BaCaAs2O7 (P-1), gap: G0W0
functional: the Bethe-Salpeter equation (on r²SCAN's bands)
BSE binding energy of the lowest singlet exciton: 1.240 eV
first bright exciton energy above S_1: 474 meV
energy difference ΔE between the first non-dark singlet state and the lowest singlet state: 10 meV
total oscillator strength per unit volume of the lowest-energy bright exciton: 0.26 per nm³
oscillator strength of the first bright exciton along its strongest polarization direction: 0.8 per nm³
exciton singlet–triplet splitting: 337.3 meV